Computed values

Within GFN1-xTB (tight binding), InGa2P3 (Imm2) (at 1 GPa) is found to have a G_Hill of 36.10 GPa, a Hill-averaged Young's modulus of 93.71 GPa, a polycrystalline Poisson's ratio ν (Hill average) of 0.298, a speed of sound (longitudinal, polycrystalline) of 5.489 km/s, a transverse acoustic velocity v_T in polycrystalline form of 2.945 km/s and a Debye characteristic temperature from elastic data of 343.8 K.